First-principles data

Task: estimate the DFT-PBEsol result for a neutral In interstitial in InAl6P7 in I-4m2 (28-atom cell).
Answer: computed ε(lowest unoccupied) − ε(highest occupied) 0.000 eV

Q: What does DFT-PBEsol give for a neutral Cr interstitial in LiSrCrF6 in P312 (27-atom cell)?
A: The computed ε(lowest unoccupied) − ε(highest occupied) is 0.400 eV.

Q: What does B3PW91 give for neutral Cu on the Pd site in PdCuGaO4 in Imma (28-atom cell)?
A: The computed ε(lowest unoccupied) − ε(highest occupied) is 0.000 eV, the net spin magnetic moment per cell is 3 μB and the maximum local spin moment is 0.808 μB.

Task: estimate the DFT (LDA) result for a neutral Se vacancy (site 5 of 6) in MgPb3Sn2Se6 in P3m1 (36-atom cell).
Answer: computed ε(lowest unoccupied) − ε(highest occupied) 0.118 eV

Q: What does N12 give for Te substituting for Cl in Rb2KRhCl6 in P-3m1 (1 in 18)?
A: The computed ε(lowest unoccupied) − ε(highest occupied) is 0.041 eV.

Q: What does DFT-r2SCAN give for Sn at the As position (site 6 of 6) in ordered In0.5Ga0.5P0.25As0.75 in Pm (1 in 12)?
A: The computed ε(lowest unoccupied) − ε(highest occupied) is 0.000 eV.

Task: estimate the DFT-PBEsol result for CoPSe in P21/c.
Answer: computed ε(lowest unoccupied) − ε(highest occupied) 0.044 eV

Task: estimate the DD-RSH-CAM result for Ba at the Rb position in Rb2KVOF5 in I4mm (1 in 6).
Answer: computed ε(lowest unoccupied) − ε(highest occupied) 0.000 eV, net spin magnetic moment per cell 4 μB and maximum local spin moment 1.700 μB

Task: estimate the HISS result for Zn at the Mn position in CaMnF5 in C2/c (1 in 4) (remark: not the ground state).
Answer: computed ε(lowest unoccupied) − ε(highest occupied) 0.401 eV, net spin magnetic moment per cell 11 μB and maximum local spin moment 3.263 μB

Task: estimate the DFT-r2SCAN result for neutral Zn on the Rh site in ScRhZn4 in F-43m (24-atom cell).
Answer: computed ε(lowest unoccupied) − ε(highest occupied) 0.000 eV

Q: What does DFT-PBEsol give for neutral Pb on the Se site in Pb7S2Se2Te3 in P-1 (28-atom cell)?
A: The computed ε(lowest unoccupied) − ε(highest occupied) is 0.000 eV.

Task: estimate the DFT-PBEsol result for Sb at the Te position (6-fold site) in BaCaMnTe3 in Cmcm (1 in 18) (remark: not the ground state).
Answer: computed ε(lowest unoccupied) − ε(highest occupied) 0.000 eV

Q: What does HSE06+D3(BJ) give for Hf at the Ti position in TiBrI2 in Amm2 (1 in 8)?
A: The computed ε(lowest unoccupied) − ε(highest occupied) is 1.049 eV.

Q: What does DFT-r2SCAN give for Sn at the Ga position (site 1 of 7) in ordered Ga0.875Al0.125P0.25Sb0.75 in R3m (14.3% Sn)?
A: The computed ε(lowest unoccupied) − ε(highest occupied) is 0.000 eV.

Task: estimate the optPBE-vdW result for a neutral vacancy on the Cd sublattice (site 1 of 2) in PbCd2Se3 in C2/c (36-atom cell).
Answer: computed ε(lowest unoccupied) − ε(highest occupied) 0.000 eV

Q: What does DFT-r2SCAN give for Hf at the Sc position in ScZrRuIn in P4mm (1 in 8)?
A: The computed ε(lowest unoccupied) − ε(highest occupied) is 0.000 eV.

Q: What does DFT-HSE06 give for Ag2Te2Se in P-1?
A: The computed ε(lowest unoccupied) − ε(highest occupied) is 0.000 eV.

Task: estimate the DFT-PBEsol result for Bi substituting for Pb in Pb2Sn2S3Se in R-3m (1 in 8).
Answer: computed ε(lowest unoccupied) − ε(highest occupied) 0.000 eV

Task: estimate the DFT-HSE06 result for a neutral vacancy on the P sublattice (site 2 of 2) in Al6P2AsSb3 in P3m1 (48-atom cell).
Answer: computed ε(lowest unoccupied) − ε(highest occupied) 0.000 eV

Task: estimate the DFT-PBEsol result for P at the Se position in PbSe2 (lead diselenide) in I4/mcm (1 in 16).
Answer: computed ε(lowest unoccupied) − ε(highest occupied) 0.000 eV

Q: What does DFT (LDA) give for a neutral Pd interstitial in YAgPd6O8 in Pm-3 (32-atom cell)?
A: The computed ε(lowest unoccupied) − ε(highest occupied) is 0.000 eV.

Q: What does TM give for In substituting for Sn in SnGe6Se3Te4 in Cm (1 in 4)?
A: The computed ε(lowest unoccupied) − ε(highest occupied) is 0.000 eV.

Task: estimate the DFT-PBEsol result for Ru at the In position (site 1 of 7) in In7P4As3 in R3m (1 in 21) (remark: doubtful: it relaxed to a cell whose proportions differ from the given one's by over 8%).
Answer: computed ε(lowest unoccupied) − ε(highest occupied) 0.000 eV

Q: What does r2SCAN+D3(BJ) give for Sn at the As position (site 2 of 3) in SrPt4As6 in C2/c (1 in 24)?
A: The computed ε(lowest unoccupied) − ε(highest occupied) is 0.000 eV.

Task: estimate the BEEF-vdW result for neutral P on the Ga site (site 2 of 7) in Ga7P6As in R3m (42-atom cell).
Answer: computed ε(lowest unoccupied) − ε(highest occupied) 0.318 eV

Q: What does DFT-r2SCAN give for Ti substituting for Cu in Cu3N in Pm-3m (1 in 24) (remark: doubtful: the moment doesn't fit the electron count, so bands are partly filled on this k-mesh)?
A: The computed ε(lowest unoccupied) − ε(highest occupied) is 0.000 eV.

Q: What does vdW-DF-C09 give for the neutral O interstitial in NaSrRhF6 in P312 (27-atom cell)?
A: The computed ε(lowest unoccupied) − ε(highest occupied) is 0.102 eV.

Q: What does DFT-PBEsol give for Si at the P position in monazite-type bismuth phosphate (12.5% Si)?
A: The computed ε(lowest unoccupied) − ε(highest occupied) is 0.000 eV.

Task: estimate the rMS-RPBEl result for a neutral Sb vacancy (next to 3 Al and 1 In) in InAl2AsSb2 in P1 (24-atom cell).
Answer: computed ε(lowest unoccupied) − ε(highest occupied) 0.000 eV

Task: estimate the DFT-r2SCAN result for Al substituting for Ga (site 2 of 4) in Ga8PAs7 in R3 (1 in 16).
Answer: computed ε(lowest unoccupied) − ε(highest occupied) 0.000 eV

Q: What does r2SCAN+D3(BJ) give for Bi at the Se position (site 1 of 2) in PtSSe in C2/m (1 in 8)?
A: The computed ε(lowest unoccupied) − ε(highest occupied) is 0.000 eV.

Task: estimate the DFT (LDA) result for Pb at the Sb position (site 4 of 4) in Sb4Te3 in C2/m (1 in 24).
Answer: computed ε(lowest unoccupied) − ε(highest occupied) 0.000 eV